Computed values

Within HISS, a neutral He interstitial in rubidium carbide RbC (Pnma) (32 atoms/cell) is found to have a calculated widest gap near the Fermi level of 5.429 eV and a calculated gap between filled and empty levels of 5.429 eV.

The (10-11) surface of Li3In2 (R-3m) (11.7 Å film) was studied in AM05, where its density of states within about 0.2 eV of the Fermi level equals 0.317 states/eV per atom.

Within PBEsol, a neutral Ga-on-Cu antisite (site 1 of 2) in ZrCu6Ga6 (C2/m) (26-atom cell, from the pure elements) is found to have a formation energy of 0.60 eV.

Within PBEsol, a (100) film of CaBi2F8 (about 8 Å thick (on the ordered crystal's own axes), with Br for the outermost F) is found to have a mean distance to the nearest neighbour of 2.399 Å, a height between the outermost atoms of 9.900 Å and a distance from a replaced site to the nearest atom of the rest of the film of 2.715 Å.

Within r²SCAN+SOC, a Sb dopant on a S site (site 2 of 3) in a sheet of Sn$_{2}$S$_{3}$Te (1 of 18 replaced) (remark: doubtful: it includes the strain energy of another functional's geometry) is found to have a substitution energy of 1.67 eV.

Sb substituting for Sn (site 2 of 3) in SnGe (P-1) (1 in 12) was studied in rev-vdW-DF2 (remark: doubtful: it includes the strain energy of another functional's geometry), where its substitution energy equals 0.30 eV.

An In dopant on a Si site in Sc$_{6}$SiS$_{5}$ (C2/m) (1 of 4 replaced) was studied in HSE06, where its density of states within about 0.4 eV of the Fermi level equals 0.353 states/eV per atom.

Within r²SCAN+D3(BJ), Bi$_{3}$Sb$_{5}$O$_{4}$S$_{8}$ (Imm2) is found to have a mean distance from Sb to its 4 nearest neighbours of 2.475 Å.

Within HSE06, a neutral Sr vacancy in SrRuCoAs2 (I-4m2) (25-atom cell) is found to have a density of states within about 0.4 eV of the Fermi level of 0.240 states/eV per atom.

Within TASK, a two-dimensional structure of tantalum telluride TaTe$_{3}$ (P2$_{1}$/m) (1 monolayer) is found to have a work function of 4.27 eV.

Nb2WSiGe (Pmc21) was studied in r2SCAN, where its transverse speed of sound in a polycrystal equals 3.462 km/s and its elastic Debye temperature equals 457.6 K.

A (101)-oriented film of tantalum ruthenium germanide TaRu$_{3}$Ge$_{2}$ (film thickness ~11 Å, plane indexed on the ordered lattice, Pt replacing the outermost Ru atoms) was studied in optB88-vdW, where its work function equals 5.16 eV.

Within MACE-MPA-0 (machine-learned potential), the (1 1 0) surface plane of Hf$_{5}$Zn intermetallic (P4/mmm) (t$_{film}$ = 4.4 Å) is found to have a surface energy of 1.46 J/m².

Within PBEsol, the (1 0 0) surface plane of praseodymium silver antimonide PrAgSb$_{2}$ (P4/nmm) (t$_{film}$ = 6.5 Å) is found to have a density of states within about 0.2 eV of the Fermi level of 2.111 states/eV per atom, a spin polarisation near the Fermi level of 67.12 % and a largest spin moment on one atom of 2.164 μB.

The (0 1 0) surface plane of magnesium titanium nitride MgTi$_{5}$N$_{6}$ (C2/m) (t$_{film}$ = 13.4 Å) was studied in r2SCAN, where its surface energy equals 3.33 J/m².

Within HISS, the (1 1 0) surface plane of LaScAgGa intermetallic (F-43m) (t$_{film}$ = 12.6 Å) (remark: doubtful: it includes the strain energy of another functional's geometry) is found to have a surface energy of 1.04 J/m².

PdTe$_{2}$ (palladium ditelluride) (P-3m1) was studied in HSEsol, where its density of states within about 0.4 eV of the Fermi level equals 0.346 states/eV per atom.

Ta$_{2}$V$_{2}$Si$_{4}$AsP$_{3}$ (I4mm) was studied in r²SCAN+SOC (remark: doubtful: it includes the strain energy of another functional's geometry), where its energy of mixing from TaVSi2As2 and TaVSi2P2 in the P4mm structure equals 17.37 meV/atom.

FeCo$_{6}$Ni$_{5}$ intermetallic (Immm) was studied in PBEsol, where its bulk modulus equals 232 GPa.

PtCoCu$_{2}$Al$_{4}$ intermetallic (I4/mmm) was studied in PBEsol, where its volume equals 12.9 Å³ per atom.

Ca$_{2}$LuSbO$_{6}$ (R-3) was studied in HSE06, where its formation energy equals -2.74 eV per atom.

A neutral Te vacancy (site 2 of 3) in tungsten molybdenum telluride WMo$_{2}$Te$_{6}$ (P-6m2) (36-site supercell, all Δμ = 0 relative to the elemental phases) was studied in r²SCAN+rVV10, where its formation energy equals 2.97 eV.

A neutral Si vacancy (site 4 of 5) in Ge$_{3}$Si$_{5}$C$_{6}$ (Cm) (42 atoms/cell) was studied in PBEsol, where its density of states within about 0.4 eV of the Fermi level equals 0.096 states/eV per atom.

Within r2SCAN, the (1 1 0) surface plane of Nb$_{3}$Ag$_{2}$ intermetallic (I4/mmm) (t$_{film}$ = 4.7 Å) is found to have a mean distance to the nearest neighbour of 2.646 Å, a distance between the film's outermost nuclei of 2.745 Å and a shortest distance between two atoms of 2.572 Å.